Simulation summary

We ran ωB97M-V//ωB97X-D3(BJ) on gaseous CoCl(SMe2) (name: chloro(dimethyl sulfide)cobalt) (remark: not checked against measurements; a ground state's spin is unsure) and found that its AEA (anion consists of loosely bound fragments) is 0.67 eV.